Relaxed structures from a DFT study of a Si vacancy near the interface of SiO2 on Si0.75Ge0.25(110) strained to Si

They can include metastable forms and reference structures, such as a clean host or a free molecule. Learned potentials proposed many of the starting structures, and made any amorphous part.

A periodic cell (Ge48H12O146Si255, charge -1, net moment 1 μB), relaxed in HSE06:
461
Lattice="10.8886 11.5491 0 -10.8886 11.5491 0 -0.1192 0.8476 31.2664" pbc="T T T"
Si 1.505 4.115 0.565
Si 1.501 15.67 0.563
Si -2.929 17.661 0.647
Si -2.927 6.104 0.653
Si 2.852 6.064 0.694
Si 1.454 7.924 0.682
Si -8.159 9.906 0.741
Si -9.394 11.892 0.654
Si 1.485 11.894 0.668
Si -2.952 13.745 0.663
Si 7.929 13.739 0.672
Si 2.86 17.611 0.694
Si 1.465 19.476 0.678
Si 2.713 9.906 0.755
Si -2.829 9.967 0.825
Si 8.055 9.965 0.821
Si -7.99 13.775 0.8
Si 2.89 13.777 0.806
Si -4.182 8.061 0.861
Si 6.695 8.063 0.862
Si -4.26 11.803 0.881
Si 6.619 11.797 0.885
Si -4.207 15.715 0.853
Si 6.68 15.711 0.867
Si -0.005 0.331 2.528
Si -1.4 2.23 2.488
Si 0.011 4.148 2.474
Si -1.405 6.048 2.489
Si -1.4 13.79 2.482
Si 0.005 15.71 2.465
Si -1.409 17.615 2.483
Ge 0 7.98 2.598
Si -1.36 9.958 2.64
Si -0.011 11.889 2.551
Ge 0.012 19.536 2.591
Si -1.361 21.505 2.631
Si 4.013 6.078 2.728
Si -6.895 9.936 2.722
Si 3.967 9.939 2.742
Si 4.025 17.626 2.727
Ge -5.494 8.023 2.816
Ge 5.374 8.03 2.815
Si -5.539 11.828 2.811
Si 5.332 11.826 2.81
Si -6.84 13.758 2.807
Si 4.036 13.758 2.817
Ge -5.494 15.71 2.821
Ge 5.395 15.7 2.839
Si 1.281 4.19 4.503
Si -2.698 6.068 4.518
Si -2.735 13.79 4.481
Si 8.145 13.77 4.489
Si 1.273 15.752 4.492
Si -2.711 17.644 4.511
Si 2.655 6.082 4.619
Si 1.284 7.976 4.638
Ge -2.704 9.939 4.631
Ge 8.168 9.94 4.615
Si -9.652 11.848 4.556
Si -4.098 11.881 4.64
Si 1.205 11.862 4.603
Si 6.763 11.869 4.644
Si 2.664 17.63 4.612
Si 1.305 19.533 4.627
Si -4.063 7.976 4.694
Si 6.786 7.995 4.705
Ge -8.229 9.942 4.668
Ge 2.613 9.947 4.679
Ge -8.276 13.778 4.662
Ge 2.59 13.785 4.667
Si -4.04 15.721 4.662
Si 6.842 15.703 4.692
Si -0.039 0.269 6.519
Ge -1.427 2.192 6.493
Ge -0.024 4.177 6.507
Si -1.397 6.116 6.482
Si 4.074 6.078 6.512
Ge -1.476 13.778 6.524
Ge -0.029 15.729 6.489
Si 4.071 17.623 6.515
Si -1.399 17.673 6.465
Si -5.457 8.001 6.588
Si -0.038 8.011 6.577
Si 5.374 8.04 6.606
Si -1.383 9.926 6.618
Si -6.769 9.953 6.586
Si 3.995 9.976 6.641
Si 5.425 11.841 6.585
Si -5.376 11.865 6.609
Si -0.087 11.86 6.573
Ge -6.796 13.79 6.597
Ge 4.029 13.779 6.63
Si -5.413 15.734 6.556
Si 5.442 15.714 6.581
Si -0.031 19.56 6.553
Si -1.382 21.467 6.586
Ge -2.776 6.091 8.434
Ge -2.783 17.651 8.414
Si 1.343 4.131 8.487
Ge 2.725 6.079 8.488
Si -4.139 8.046 8.538
Si 1.327 8.03 8.504
Si 6.732 8.044 8.523
Si -8.132 9.903 8.501
Si 8.135 9.928 8.497
Si -2.749 9.95 8.534
Ge -9.531 11.843 8.471
Si 6.777 11.841 8.498
Si -3.99 11.947 8.524
Si -8.171 13.796 8.536
Si 8.115 13.762 8.475
Si -4.072 15.65 8.458
Si 1.276 15.697 8.506
Si 6.763 15.674 8.504
Ge 2.692 17.619 8.472
Si 1.349 19.584 8.466
Si 2.601 9.993 8.589
Si 2.632 13.81 8.568
Ge 1.108 11.972 8.668
Si -2.573 13.868 8.657
Si -0.222 15.453 10.302
Ge -1.3 17.589 10.345
Si -1.396 2.199 10.388
Si -0.01 4.102 10.407
Ge -1.344 6.088 10.402
Si 4.117 6.069 10.429
Si 0.012 8.06 10.45
Si -10.92 11.829 10.428
Ge -5.431 11.82 10.435
Ge 5.383 11.825 10.447
Ge -5.405 15.655 10.429
Si 4.06 17.639 10.421
Si 0.025 19.578 10.406
Si -1.37 21.457 10.399
Si -5.466 7.982 10.482
Si 5.415 8.003 10.472
Si -6.828 9.879 10.462
Si -1.397 9.945 10.466
Si 4.001 9.879 10.48
Si -6.84 13.751 10.455
Si 3.977 13.755 10.475
Ge 5.395 15.672 10.461
Si -0.408 12.074 10.732
Si -2.354 13.457 12.033
Si -3.847 15.447 12.235
Si 1.217 15.614 12.226
Si 1.337 4.092 12.336
Ge 2.703 6.052 12.335
Si -9.528 11.801 12.338
Si 8.132 13.72 12.309
Ge -2.716 17.556 12.32
Ge 2.624 17.57 12.315
Ge -2.754 6.019 12.384
Si -4.165 7.934 12.445
Si 1.322 8.008 12.406
Si 6.76 7.952 12.408
Ge -2.749 9.817 12.416
Si -8.166 9.896 12.399
Si 2.675 9.913 12.416
Ge 8.167 9.874 12.369
Si -4.026 11.813 12.372
Si 1.283 11.815 12.39
Si 6.776 11.812 12.389
Si -8.187 13.728 12.37
Si 2.629 13.74 12.391
Si 6.776 15.616 12.403
Si 1.316 19.567 12.378
Ge -1.356 2.199 14.232
Ge -1.333 13.709 14.194
Si -5.302 15.521 14.181
Si 0.019 15.669 14.242
Si 0.026 4.134 14.279
Si -1.346 6.04 14.299
Ge 4.203 5.984 14.256
Si -0.01 7.952 14.348
Si -5.416 11.811 14.282
Si 5.414 11.811 14.303
Si -6.777 13.7 14.252
Si 4.042 13.704 14.278
Si 5.415 15.6 14.313
Si -1.341 17.586 14.265
Ge 4.069 17.581 14.3
Si -0.018 19.51 14.324
Ge 0.03 23.312 14.325
Si -5.482 7.994 14.388
Si 5.442 8.011 14.362
Si -1.387 9.832 14.387
Si -6.826 9.911 14.357
Si 4.035 9.9 14.366
Ge 0.051 11.744 14.419
Si -1.393 21.394 14.356
Si 1.495 4.073 16.121
Si 1.462 15.622 16.109
Ge -2.804 6.035 16.184
Si 2.803 5.983 16.202
Si 8.083 9.892 16.238
Si -4.107 11.8 16.227
Si 6.758 11.807 16.23
Si -8.063 13.701 16.21
Ge -2.659 13.712 16.221
Ge 8.206 13.723 16.247
Si -4.112 15.605 16.194
Si 6.747 15.619 16.235
Ge -2.795 17.587 16.155
Ge 1.358 7.925 16.33
Si -8.154 9.911 16.344
Si -2.802 9.872 16.26
Si -9.5 11.838 16.299
Si 2.794 13.701 16.25
Si 2.73 17.557 16.252
Ge 1.321 19.507 16.332
Si -4.202 7.991 16.379
Si 6.699 7.999 16.367
Si 2.743 9.889 16.367
Si 1.4 11.814 16.371
Si 0.216 4.176 18.031
Si -1.345 5.92 18.027
Si 0.205 15.728 18.029
Si -1.354 17.472 18.013
Si -1.2 2.313 18.143
Si -1.193 13.856 18.14
Si -1.464 21.518 18.141
Si 4.071 5.951 18.164
Si -0.19 7.95 18.219
Si -1.457 9.949 18.159
Si -5.409 11.77 18.181
Si 5.463 11.776 18.193
Si -6.739 13.706 18.165
Si 4.137 13.715 18.192
Si -5.409 15.627 18.165
Si 5.469 15.637 18.207
Si 4.048 17.508 18.185
Si -0.22 19.514 18.214
Si -0.006 23.354 18.219
Si -0.012 11.793 18.261
Si -5.604 7.924 18.357
Si 5.298 7.922 18.355
Si -6.878 9.963 18.358
Si 4.014 9.952 18.373
O -2.241 5.48 19.345
H -7.665 13.71 19.337
O -2.255 17.032 19.328
H 3.219 13.707 19.369
O -2.222 14.282 19.358
O 8.678 14.287 19.376
O 1.059 15.876 19.45
O 1.05 4.313 19.462
O 3.135 5.915 19.515
O 8.563 10.132 19.543
O -4.426 11.698 19.502
O 6.445 11.717 19.515
O -4.464 15.627 19.522
O -2.322 10.091 19.564
O -10.024 11.581 19.598
O 6.428 15.637 19.555
O 3.138 17.486 19.554
O -7.749 10.289 19.735
O 3.124 10.275 19.738
O 0.839 11.574 19.653
O -4.802 7.663 19.795
O 6.097 7.657 19.794
Si -2.888 4.109 19.913
Si -2.895 15.656 19.893
Si 1.933 5.306 20.391
Si -3.44 10.844 20.446
Si 7.444 10.86 20.443
Si 1.921 16.867 20.401
Si 0.309 7.902 20.499
Si 0.294 19.465 20.49
Si -9.109 10.648 20.553
Si 1.777 10.636 20.579
O 1.061 6.535 20.966
O 1.096 9.232 20.987
O 1.032 18.091 20.962
O 1.098 20.793 20.956
H -1.008 7.915 21.161
H -1.016 19.497 21.165
Si -4.772 8.184 21.318
Si 6.124 8.186 21.314
O -4.22 9.701 21.285
O 6.681 9.702 21.275
O -2.609 4.113 21.479
O -2.806 11.886 21.506
O 8.079 11.898 21.507
O -2.62 15.667 21.462
O 2.507 4.492 21.65
O 2.482 16.048 21.664
O -8.945 11.454 21.936
O -6.246 8.223 22.003
O 4.649 8.232 21.999
O 1.967 11.44 21.959
O -3.897 7.212 22.295
O -3.895 18.762 22.293
O -7.817 13.638 22.576
O 3.07 13.644 22.578
O -5.943 15.498 22.558
O 4.935 15.508 22.564
Si -7.538 15.22 22.723
Si 3.34 15.227 22.728
Si -2.172 4.59 22.934
Si -2.172 16.137 22.917
O -1.709 6.147 23.01
Si -3.19 12.366 22.999
Si 7.694 12.374 23.001
O -4.28 13.547 23.011
O 6.6 13.552 23.014
O -1.707 17.694 23
Si -8.827 12.516 23.145
Si 2.069 12.517 23.155
O -0.941 15.246 23.435
O -0.941 3.705 23.46
Si -2.785 7.264 23.489
Si -2.78 18.813 23.484
O 0.688 1.675 23.636
Si -6.43 8.339 23.606
Si 4.462 8.345 23.603
O 0.691 13.222 23.635
Si -4.809 14.951 23.588
Si 6.071 14.957 23.591
O -2.462 8.855 23.661
O -2.457 20.405 23.657
O -3.538 4.376 23.798
O -3.875 11.145 23.768
O 7.014 11.145 23.764
O -1.864 12.804 23.782
O 9.019 12.812 23.786
O -3.531 15.922 23.791
O -7.657 9.298 23.975
O 3.24 9.309 23.975
Si -0.693 2.28 24.186
O 4.099 6.882 24.212
Si -0.692 13.829 24.177
O 4.103 18.424 24.217
O 2.937 4.048 24.251
O -5.051 8.903 24.254
O 5.843 8.902 24.252
O 2.928 15.598 24.259
Si -3.65 9.702 24.409
Si 7.243 9.703 24.404
O -8.22 11.776 24.454
O 2.676 11.787 24.47
H 0.419 9.177 24.802
O 0.813 10.047 24.835
H 0.405 20.725 24.826
O 0.805 21.594 24.836
Si -8.49 10.265 24.969
Si 2.406 10.271 24.972
O -5.549 14.824 25.033
O 5.332 14.825 25.036
O -3.045 18.393 25.046
O -3.048 6.843 25.053
Si -6.996 15.352 25.544
Si 3.886 15.352 25.55
Si 3.602 6.709 25.746
O -0.783 2.535 25.793
O -0.781 14.094 25.782
Si 3.601 18.256 25.75
O 2.002 6.974 25.87
O 2.001 18.523 25.867
O -3.28 9.935 25.962
O 7.613 9.937 25.957
O -0.596 7.157 26.143
O -0.596 18.713 26.142
O -1.819 4.886 26.349
O 3.997 5.239 26.29
Si -2.075 6.48 26.298
O -1.815 16.442 26.347
O 3.992 16.787 26.297
Si -2.075 18.035 26.295
O -7.998 10.028 26.499
O 2.894 10.029 26.502
H -4.217 12.263 26.468
H 6.666 12.262 26.463
O -7.629 14.246 26.517
O 3.254 14.244 26.521
O -6.518 7.842 26.588
O 4.373 7.842 26.585
Si 0.806 18.605 26.949
Si -1.422 3.447 26.969
Si 0.806 7.055 26.953
Si -4.104 10.9 26.985
Si 6.786 10.899 26.981
Si -1.42 15.001 26.962
O -5.556 10.265 27.185
O 5.337 10.26 27.188
Si -6.8 9.275 27.283
Si 4.091 9.273 27.284
O -2.751 7.046 27.647
O -2.758 18.603 27.641
O -2.747 14.372 27.653
O 8.14 14.367 27.663
O -9.492 12.875 27.823
O 1.39 12.877 27.835
O 0.885 5.79 27.922
O 1.001 8.332 27.906
O 0.885 17.339 27.916
O 1.004 19.881 27.903
Si -8.222 13.855 27.954
Si 2.662 13.855 27.96
O -0.391 3.606 28.207
O -0.389 15.156 28.201
O -3.387 10.911 28.43
O 7.507 10.913 28.424
O -1.005 12.055 28.585
O 9.889 12.054 28.581
O 2.19 3.659 28.709
O -1.199 9.46 28.743
O 2.19 15.21 28.713
O -1.195 21.009 28.745
Si 0.806 4.48 28.836
O -7.017 8.898 28.844
O 3.866 8.896 28.843
O -7.119 13.079 28.847
Si 0.805 16.032 28.833
O 3.765 13.078 28.852
O -3.49 16.53 28.943
O -3.494 4.976 28.95
Si -3.458 6.572 29.014
Si -10.328 12.143 28.991
Si 0.554 12.145 29.003
Si -3.42 14.935 29.018
Si 7.466 14.93 29.027
Si -3.462 18.127 29.009
O -4.965 7.161 29.099
Si 0.362 9.209 29.085
Si -1.95 10.844 29.113
Si 8.941 10.845 29.11
O -4.944 14.43 29.109
O 5.942 14.428 29.118
O -4.971 18.709 29.097
Si 0.368 20.758 29.082
O 1.129 22.185 29.147
O 1.123 10.636 29.155
Si -6.119 8.008 29.863
Si 4.764 8.007 29.863
Si -6.08 13.656 29.94
Si 4.803 13.653 29.947
O -2.576 7.007 30.313
O -2.571 14.499 30.337
O 8.313 14.495 30.348
O -2.581 18.569 30.306
O 0.564 4.865 30.386
O -10.207 12.894 30.42
O 0.67 12.892 30.433
O 0.562 16.422 30.381
O 0.485 8.542 30.546
O 0.497 20.091 30.542
O 3.772 7.013 30.67
O -2.058 10.937 30.713
O 8.825 10.941 30.709
O 3.778 18.561 30.666
O -5.37 12.501 30.814
O 5.513 12.495 30.817
O -5.372 9.018 30.874
O 5.51 9.02 30.872
H -7.332 10.779 30.87
H 3.55 10.776 30.892
O -6.905 14.631 30.928
O 3.98 14.626 30.937
H -5.292 16.601 30.995
H 5.586 16.595 31.017

A periodic cell (Ge48H12O146Si255, charge -2), relaxed in HSE06:
461
Lattice="10.8886 11.5491 0 -10.8886 11.5491 0 -0.1192 0.8476 31.2664" pbc="T T T"
Si 1.498 4.099 0.567
Si 1.486 15.643 0.588
Si 2.85 6.045 0.697
Si -2.945 6.086 0.658
Si 1.447 7.904 0.686
Si -8.174 9.886 0.747
Si -9.405 11.875 0.658
Si 1.472 11.874 0.685
Si -2.966 13.723 0.694
Si 7.916 13.722 0.679
Si -2.938 17.64 0.654
Si 2.839 17.589 0.711
Si 1.448 19.456 0.683
Si -2.845 9.942 0.832
Si 2.705 9.887 0.767
Si 8.047 9.948 0.826
Si -8 13.757 0.804
Si 2.88 13.754 0.824
Si -4.205 8.039 0.871
Si 6.689 8.044 0.867
Si -4.276 11.779 0.88
Si 6.609 11.778 0.893
Si -4.217 15.695 0.861
Si 6.662 15.692 0.875
Si -0.02 0.31 2.529
Si -1.413 2.211 2.492
Si -0.002 4.13 2.472
Si -1.421 6.028 2.491
Si -1.423 13.76 2.542
Si -0.01 15.675 2.504
Si -1.421 17.581 2.496
Ge -0.012 7.958 2.597
Si -1.38 9.93 2.649
Si -0.029 11.862 2.565
Ge -0.009 19.506 2.595
Si -1.373 21.483 2.638
Si 4.013 6.054 2.73
Si -6.914 9.911 2.729
Ge -5.522 7.992 2.826
Ge 5.371 8.008 2.823
Si 3.959 9.917 2.752
Si -5.555 11.804 2.807
Si 5.322 11.805 2.82
Si -6.851 13.737 2.809
Si 4.021 13.736 2.836
Ge -5.495 15.681 2.834
Ge 5.379 15.679 2.849
Si 3.993 17.594 2.752
Si 1.269 4.17 4.499
Si -2.714 6.045 4.522
Si 8.134 13.751 4.495
Si -2.712 17.607 4.529
Si 2.647 6.061 4.616
Si 1.274 7.953 4.635
Ge -2.731 9.904 4.637
Ge 8.16 9.917 4.625
Si -9.668 11.824 4.557
Si -4.119 11.848 4.638
Si 1.187 11.837 4.614
Si -2.74 13.75 4.578
Si 1.236 15.708 4.554
Si 2.63 17.589 4.645
Si 1.275 19.495 4.635
Si -4.096 7.94 4.708
Si 6.793 7.961 4.708
Ge -8.265 9.903 4.663
Ge 2.606 9.923 4.691
Si 6.753 11.85 4.654
Ge -8.294 13.756 4.66
Ge 2.577 13.756 4.689
Si -4.045 15.687 4.683
Si 6.826 15.683 4.701
Si -0.05 0.247 6.523
Ge -1.434 2.173 6.496
Ge -0.033 4.159 6.506
Si -1.407 6.095 6.482
Si 4.066 6.055 6.508
Si -1.416 17.638 6.498
Si -5.495 7.956 6.607
Si -0.049 7.99 6.572
Si 5.393 8 6.607
Si -6.815 9.903 6.577
Si -1.4 9.899 6.616
Si 4.022 9.932 6.631
Si -5.44 11.808 6.568
Si -0.088 11.822 6.594
Si 5.418 11.823 6.597
Ge -6.817 13.764 6.594
Si -5.433 15.71 6.559
Ge -0.069 15.681 6.576
Si 5.428 15.692 6.593
Si 4.019 17.575 6.562
Si -0.049 19.528 6.57
Si -1.39 21.444 6.596
Ge -1.507 13.723 6.681
Ge 4.015 13.763 6.653
Ge -2.782 6.069 8.437
Si 1.339 4.113 8.481
Ge 2.714 6.064 8.478
Si -4.147 8.022 8.537
Si 1.328 8.005 8.486
Si 6.742 8.007 8.537
Si -8.152 9.873 8.507
Si -2.76 9.92 8.53
Si 8.131 9.904 8.508
Ge -9.538 11.822 8.473
Si -4.119 11.841 8.491
Si 6.777 11.822 8.507
Si 8.111 13.744 8.48
Si -8.18 13.777 8.538
Si -4.14 15.636 8.487
Si 6.759 15.655 8.509
Ge 2.625 17.55 8.536
Ge -2.781 17.601 8.458
Si 1.331 19.554 8.482
Si 2.649 9.936 8.569
Ge 1.183 11.878 8.634
Si 2.62 13.778 8.595
Si 1.177 15.609 8.637
Si -2.797 13.747 8.779
Si -1.395 2.193 10.391
Si -0.007 4.089 10.405
Ge -1.338 6.068 10.398
Si 4.085 6.089 10.426
Si 0.02 8.028 10.432
Si -1.365 9.905 10.438
Si -10.92 11.827 10.434
Si -6.841 13.752 10.448
Ge -1.314 17.622 10.415
Si 4.066 17.64 10.435
Si 0.025 19.588 10.43
Si -1.371 21.46 10.411
Si -5.466 7.986 10.482
Si 5.423 7.997 10.483
Si -6.85 9.866 10.467
Si 4.021 9.866 10.481
Ge -5.463 11.796 10.454
Ge 5.386 11.823 10.456
Si 3.982 13.754 10.491
Ge -5.45 15.692 10.463
Ge 5.397 15.671 10.469
Si -0.282 11.973 10.636
Si -0.253 15.488 10.588
Si -2.052 13.76 11.268
Si -3.839 12.023 12.204
Si -3.804 15.465 12.186
Si 1.344 4.099 12.332
Ge 2.695 6.07 12.342
Si -9.518 11.814 12.339
Si 8.136 13.745 12.313
Ge -2.75 6.057 12.379
Si -4.136 7.997 12.43
Si 1.324 8.021 12.398
Si 6.755 7.997 12.429
Si -8.16 9.906 12.409
Ge -2.74 9.91 12.378
Si 2.704 9.911 12.421
Ge 8.169 9.904 12.381
Si 1.318 11.793 12.37
Si 6.782 11.839 12.398
Si -8.177 13.739 12.365
Si 2.642 13.737 12.408
Si 6.788 15.645 12.406
Si 1.295 15.667 12.356
Ge -2.755 17.603 12.364
Ge 2.673 17.612 12.351
Si 1.326 19.583 12.399
Ge -1.386 13.773 13.887
Si -5.293 11.88 14.147
Si -5.263 15.548 14.138
Ge -1.345 2.218 14.232
Ge 4.221 5.996 14.246
Si -6.729 13.719 14.22
Si 0.032 4.156 14.272
Si -1.335 6.069 14.29
Si -0.015 7.992 14.332
Si -6.752 9.983 14.316
Si 5.425 11.827 14.314
Si 4.057 13.72 14.289
Si 5.427 15.621 14.313
Si 0.02 15.666 14.307
Si -1.325 17.6 14.276
Ge 4.115 17.625 14.317
Si -0.011 19.525 14.334
Ge 0.041 23.332 14.324
Si -5.445 8.04 14.378
Si 5.444 8.032 14.378
Si -1.375 9.885 14.352
Si 4.046 9.915 14.375
Ge 0.019 11.832 14.362
Si -1.38 21.413 14.361
Si 1.517 4.089 16.102
Ge -2.576 13.747 16.063
Si 1.492 15.655 16.138
Si 2.81 6.008 16.185
Ge -2.796 6.063 16.175
Si -2.781 9.916 16.233
Si 8.096 9.909 16.243
Si 6.772 11.824 16.236
Si -4.064 11.858 16.154
Si -8.025 13.721 16.178
Ge 8.216 13.743 16.247
Si -4.076 15.611 16.158
Si 6.762 15.642 16.231
Ge -2.779 17.606 16.163
Ge 1.364 7.95 16.308
Si -8.103 9.953 16.308
Si 1.38 11.85 16.326
Si -9.47 11.865 16.286
Si 2.802 13.72 16.256
Si 2.758 17.589 16.255
Ge 1.36 19.547 16.319
Si -4.176 8.032 16.372
Si 6.714 8.015 16.373
Si 2.731 9.927 16.356
Si 0.232 4.194 18.009
Si -1.331 5.938 18.011
Si 0.231 15.749 18.043
Si -1.329 17.492 18.013
Si -1.181 2.331 18.133
Si 4.088 5.961 18.139
Si -1.444 9.977 18.139
Si -5.365 11.804 18.121
Si -6.707 13.729 18.137
Si -1.181 13.885 18.06
Si -5.375 15.647 18.129
Si -1.439 21.537 18.136
Si -0.184 7.973 18.194
Si -0.006 11.826 18.231
Si 5.471 11.79 18.193
Si 4.152 13.733 18.193
Si 5.485 15.657 18.202
Si 4.068 17.534 18.187
Si -0.189 19.537 18.203
Si 0.02 23.374 18.205
Si 5.296 7.942 18.344
Si -5.585 7.952 18.346
Si -6.842 10.004 18.329
Si 4.009 9.975 18.36
O -2.212 5.493 19.341
H -7.63 13.727 19.31
O -2.245 14.304 19.256
O -2.22 17.057 19.342
O 1.057 4.336 19.447
H 3.243 13.73 19.377
O 8.706 14.3 19.378
O 3.177 5.892 19.51
O 8.588 10.15 19.542
O -4.389 11.716 19.452
O 6.451 11.715 19.52
O -4.451 15.677 19.507
O 6.451 15.653 19.547
O 1.056 15.886 19.484
O -2.298 10.099 19.557
O -10.004 11.606 19.592
O 0.851 11.615 19.628
O 3.151 17.493 19.554
O -7.708 10.346 19.711
O 3.124 10.293 19.734
O -4.786 7.684 19.789
O 6.09 7.673 19.789
Si -2.866 4.123 19.904
Si -2.877 15.669 19.857
Si 1.95 5.321 20.372
Si -3.427 10.861 20.417
Si 7.46 10.864 20.439
Si 1.933 16.886 20.408
Si 0.317 7.921 20.47
Si -9.073 10.675 20.532
Si 0.327 19.492 20.476
Si 1.771 10.664 20.556
O 1.099 6.57 20.937
O 1.155 20.81 20.931
O 1.075 9.267 20.964
O 1.053 18.118 20.966
H -0.994 7.905 21.146
H -0.977 19.548 21.164
Si -4.759 8.208 21.308
Si 6.126 8.195 21.308
O -4.217 9.729 21.267
O 6.708 9.701 21.278
O -2.575 15.62 21.427
O -2.604 4.128 21.476
O -2.808 11.904 21.49
O 8.089 11.903 21.508
O 2.488 4.502 21.647
O 2.497 16.079 21.681
O -8.929 11.466 21.931
O 1.957 11.454 21.949
O -6.23 8.237 22.003
O 4.654 8.254 21.998
O -3.883 7.236 22.288
O -3.905 18.762 22.291
O -5.955 15.509 22.542
O -7.819 13.65 22.582
O 3.059 13.657 22.575
O 4.941 15.505 22.573
Si -7.549 15.233 22.713
Si 3.343 15.237 22.733
Si -2.169 4.593 22.933
Si -2.166 16.127 22.883
O -1.707 6.151 23.02
Si -3.198 12.373 22.983
Si 7.699 12.37 23.001
O -4.301 13.544 22.999
O 6.6 13.543 23.021
O -1.712 17.688 22.966
Si -8.824 12.521 23.144
Si 2.062 12.526 23.148
O -0.941 15.257 23.449
O -0.938 3.707 23.459
Si -2.781 7.273 23.49
Si -2.78 18.801 23.472
O 0.689 1.673 23.641
Si -6.422 8.343 23.605
Si 4.466 8.353 23.601
O 0.683 13.223 23.639
Si -4.819 14.957 23.565
Si 6.075 14.95 23.596
O -2.453 8.862 23.674
O -3.536 15.924 23.745
O -2.452 20.391 23.658
O -3.533 4.37 23.8
O -3.871 11.148 23.758
O 7.026 11.137 23.764
O -1.878 12.819 23.772
O 9.02 12.812 23.79
O -7.652 9.299 23.976
O 3.247 9.319 23.98
Si -0.693 2.282 24.187
O 2.932 4.062 24.245
O 4.093 6.888 24.203
Si -0.7 13.832 24.178
O 4.105 18.428 24.215
O -5.047 8.908 24.26
O 5.848 8.899 24.258
O 2.934 15.597 24.269
Si -3.646 9.711 24.409
Si 7.252 9.694 24.403
O -8.218 11.778 24.455
O 2.675 11.797 24.463
H 0.429 9.182 24.771
O 0.817 10.053 24.835
H 0.417 20.719 24.789
O 0.81 21.59 24.837
Si -8.485 10.266 24.968
Si 2.41 10.283 24.971
O -5.55 14.839 25.016
O 5.338 14.816 25.043
O -3.037 18.372 25.035
O -3.056 6.846 25.052
Si -6.998 15.359 25.533
Si 3.893 15.346 25.556
Si 3.592 6.711 25.736
Si 3.604 18.249 25.748
O -0.787 2.537 25.794
O -0.791 14.08 25.787
O 1.99 6.97 25.86
O 2.002 18.502 25.874
O 7.621 9.929 25.957
O -3.283 9.95 25.963
O -0.598 18.682 26.148
O -0.609 7.151 26.153
O 3.992 5.244 26.283
Si -2.091 6.477 26.302
O 4.006 16.784 26.298
Si -2.082 18.014 26.294
O -1.836 4.883 26.355
O -1.835 16.42 26.354
O -7.992 10.03 26.499
O 2.897 10.043 26.503
H -4.247 12.262 26.485
H 6.667 12.252 26.458
O -7.63 14.249 26.505
O 3.256 14.244 26.533
O -6.521 7.838 26.587
O 4.358 7.843 26.579
Si 0.799 7.05 26.949
Si -1.432 3.443 26.971
Si -4.113 10.899 26.996
Si 6.791 10.891 26.979
Si -1.425 14.985 26.972
Si 0.805 18.591 26.955
O -5.555 10.247 27.211
O 5.343 10.249 27.188
Si -6.806 9.265 27.291
Si 4.088 9.273 27.283
O -2.774 7.04 27.65
O -2.767 18.586 27.638
O -2.741 14.35 27.68
O 8.135 14.357 27.669
O -9.491 12.868 27.819
O 1.385 12.873 27.843
O 0.885 5.784 27.917
O 1.001 8.326 27.901
Si -8.221 13.852 27.943
O 0.887 17.341 27.945
O 0.997 19.88 27.892
Si 2.659 13.85 27.968
O -0.396 3.603 28.206
O -0.387 15.152 28.203
O -3.386 10.909 28.435
O 7.508 10.911 28.422
O -1.006 12.044 28.6
O 9.889 12.046 28.582
O 2.188 3.653 28.7
O -1.198 9.45 28.743
O 2.188 15.204 28.724
O -1.198 21.003 28.748
Si 0.804 4.475 28.832
O -7.037 8.875 28.848
O 3.868 8.889 28.842
O -7.113 13.076 28.83
O -3.505 4.963 28.95
O 3.759 13.066 28.857
Si 0.802 16.024 28.85
Si -3.477 6.559 29.018
Si -10.326 12.136 28.989
Si 0.554 12.135 29.011
Si -3.412 14.92 29.044
Si 7.457 14.917 29.034
O -3.48 16.515 28.957
Si -3.465 18.112 29.013
O -4.988 7.138 29.106
Si 0.364 9.199 29.084
Si -1.952 10.832 29.122
Si 8.94 10.84 29.114
O -4.939 14.423 29.127
O 5.933 14.414 29.128
O -4.978 18.69 29.096
Si 0.365 20.75 29.079
O 1.128 22.176 29.143
O 1.124 10.626 29.155
Si -6.14 7.987 29.872
Si 4.759 7.992 29.862
Si -6.084 13.642 29.94
Si 4.795 13.637 29.957
O -2.596 6.994 30.316
O -2.589 18.56 30.311
O 0.564 4.857 30.382
O -10.204 12.884 30.417
O 0.671 12.877 30.443
O -2.569 14.486 30.368
O 8.304 14.484 30.354
O 0.551 16.396 30.401
O 0.489 8.527 30.541
O 0.495 20.076 30.536
O 3.761 7 30.663
O -2.067 10.909 30.721
O 8.818 10.935 30.712
O 3.758 18.543 30.682
O -5.38 12.479 30.807
O 5.505 12.475 30.821
O -5.39 8.999 30.878
O 5.507 8.999 30.873
H -7.351 10.756 30.873
H 3.537 10.763 30.899
O -6.919 14.61 30.926
O 3.968 14.603 30.951
H -5.301 16.574 31.002
H 5.57 16.574 31.022
